First-principles data

According to r2SCAN meta-GGA, a (100)-oriented Ag3 Au1 Y4 surface (space group P4/mmm) (terminated by a half layer of Y, with Ag3Au beneath) has a mean in-plane tensile surface stress of 0.6 N/m.
According to r2SCAN meta-GGA, the (0001) surface of Ni3Sn4 (space group R-3m) (ending in Sn over Ni) has a mean in-plane tensile surface stress of 0.8 N/m.
At the r2SCAN meta-GGA level, a (101)-oriented Au3 Sb2 Sn1 surface (space group I4/mmm) (terminated by a half layer of Sn, with Au beneath) shows a mean in-plane tensile surface stress of -0.7 N/m.
At the r2SCAN meta-GGA level, the (0001) surface of Y10IrAl3 (space group P63/mmc) (ending in half a plane of Y over 3 Y) shows a mean in-plane tensile surface stress of 0.5 N/m.
According to r2SCAN meta-GGA, a (110)-oriented lacunar spinel GaTi4S8 surface (terminated by S (out of TiS), with a half layer of S, Ti (out of TiS), GaTi2S4, TiS, 2 S, TiS and GaTi2S4 beneath) has a mean in-plane tensile surface stress of 0.3 N/m.
At the r2SCAN meta-GGA level, a (001)-oriented Eu1 P2 Rh2 surface (space group I4/mmm) (terminated by a half layer of Eu, with P beneath) shows a mean in-plane tensile surface stress of 2.6 N/m.
At the r2SCAN meta-GGA level, a (100)-oriented Ag1 Li2 Sn1 surface (space group F-43m) (terminated by a half layer of LiAg, with LiSn beneath) shows a mean in-plane tensile surface stress of 0.7 N/m.
According to r2SCAN meta-GGA, a (10-10)-oriented Hg1 Pb1 Yb1 surface (space group P63/mmc) (HgPb-terminated, with 2 Yb beneath) has a mean in-plane tensile surface stress of 1.9 N/m.
At the r2SCAN meta-GGA level, the (111) surface of Nb2C (space group Pbcn) (ending in Nb over Nb, Nb and 2 C) shows a mean in-plane tensile surface stress of 2.1 N/m.
At the r2SCAN meta-GGA level, a (0001)-oriented Pd1 Rh2 Sc4 surface (space group R-3m) (Sc-terminated, with Rh beneath) shows a mean in-plane tensile surface stress of 2.0 N/m.
At the r2SCAN meta-GGA level, a (0001)-oriented K8 Na3 Tl13 surface (space group R-3m) (terminated by a half layer of Na, with 3 Tl beneath) shows a mean in-plane tensile surface stress of 0.2 N/m.
According to r²SCAN+rVV10, the (0001) surface of Ba3Al3P5 (space group R-3c) (ending in 3 Ba over 3 P) has a mean in-plane tensile surface stress of 0.1 N/m.
According to r2SCAN meta-GGA, the (0001) surface of Ba2CaPt7B2 (space group R-3m) (ending in half a plane of Pt over Ba) has a mean in-plane tensile surface stress of 2.9 N/m.
At the r2SCAN meta-GGA level, a (101)-oriented Al3 Ru2 surface (space group I4/mmm) (terminated by a half layer of Al, with Al and Ru beneath) shows a mean in-plane tensile surface stress of 2.0 N/m.
According to r²SCAN+rVV10, a (021)-oriented Br3 Sm1 surface (space group Cmcm) (Br-terminated, with Sm beneath) (remark: 4f levels left out) has a mean in-plane tensile surface stress of 0.4 N/m.
At the r2SCAN meta-GGA level, a (10-11)-oriented N2 Sc1 Ta1 surface (space group P63/mmc) (terminated by a half layer of Sc, with Ta beneath) shows a mean in-plane tensile surface stress of 1.7 N/m.
According to r2SCAN meta-GGA, a (130)-oriented O1 Pb1 Zr3 surface (space group Cmcm) (Pb-terminated, with 3 Zr beneath) has a mean in-plane tensile surface stress of 2.5 N/m.
At the r2SCAN meta-GGA level, a (112)-oriented As1 Pd5 Sn1 surface (space group P4/mmm) (terminated by 2 Pd, with PdSnAs beneath) shows a mean in-plane tensile surface stress of 2.2 N/m.
According to r2SCAN meta-GGA, a (10-10)-oriented O1 Pb3 Zr5 surface (space group P63/mcm) (Pb-terminated, with Zr beneath) has a mean in-plane tensile surface stress of 3.5 N/m.
According to r2SCAN meta-GGA, a (01-12)-oriented μ-Nb7Ni6 surface (NbNi2-terminated, with Nb beneath) has a mean in-plane tensile surface stress of 2.0 N/m.
According to r²SCAN+rVV10, a (101)-oriented Bi1 Te5 Y5 surface (space group C2/m) (Bi1 Te5 Y5-terminated, with Bi1 Te5 Y5 beneath) has a mean in-plane tensile surface stress of 1.0 N/m.
At the r2SCAN meta-GGA level, a (101)-oriented Mg1 Nb1 Ru2 surface (space group P4/mmm) (terminated by a half layer of Mg, with Ru beneath) shows a mean in-plane tensile surface stress of 1.9 N/m.
According to r2SCAN meta-GGA, a (10-1)-oriented Hf5 Mg1 N6 surface (space group C2/m) (Hf5 Mg1 N6-terminated, with Hf5 Mg1 N6 beneath) has a mean in-plane tensile surface stress of 3.4 N/m.
According to r2SCAN meta-GGA, a (110)-oriented Nb1 O4 Ru1 surface (space group I41md) (terminated by 2 O, with RuNb beneath) has a mean in-plane tensile surface stress of -1.3 N/m.